Simulation summary

Within r2SCAN+rVV10, high-pressure uranyl oxide is found to have a B0 of 87 GPa.

Ir2BeGa (Fm-3m) (no spin) was studied in r2SCAN, where its B0 equals 262 GPa.